{"compound": "gas-phase ZnHBr fragmenting into ZnBr and atomic hydrogen", "method": "ωB97M-V//ωB97X-D3(BJ)", "remark": "not checked against measurements", "BDE(0 K) [eV]": 3.36}
{"compound": "wurtzite Al0.75Sc0.25N with Ca on 2.08% of the cation sites and O on 2.08% of the anion sites", "system": "stress-free, one quasi-random Al35Sc12CaN47O cell", "method": "r²SCAN+rVV10", "remark": "this method missed its lab check", "ε∞ (E ⊥ c)": 4.80, "ε∞ parallel to c": 4.98}
{"compound": "amorphous TiO2 with 4.1 OH per nm²", "system": "reaction O-[C4H12NSi]* + Ti(NMe2)4 → O-Ti(NMe2)3* + [C4H12NSi]NMe2* (Ti(NMe2)4 = tetrakis(dimethylamido)titanium) at a full inhibitor layer of bis(dimethylamino)dimethylsilane (bound by SiMe2(NMe2)2 + H* → SiC4H12N* + C2H7N; 2.0 per nm²), 1.46 nm² cell", "method": "r²SCAN+rVV10", "remark": "not checked against measurements; one patch of a glass that a learned potential made", "reaction energy from the separated reactants to the adsorbed products [eV]": -0.39}
{"compound": "gas-phase ligand exchange between WF6 and SiH2Cl2 to form WClF5 and SiH2ClF", "method": "transition-state theory with Eckart tunneling on PW6B95-D3(BJ)//ωB97X-D3(BJ)", "remark": "not checked against measurements", "decadic logarithm of the reaction rate constant in cm³ per molecule per second at 100 °C in the high-pressure limit": -30.8, "decadic logarithm of the reaction rate constant in cm³ per molecule per second at 200 °C in the high-pressure limit": -27.4, "decadic logarithm of the reaction rate constant in cm³ per molecule per second at 300 °C in the high-pressure limit": -25.1, "decadic logarithm of the reaction rate constant in cm³ per molecule per second at 400 °C in the high-pressure limit": -23.5}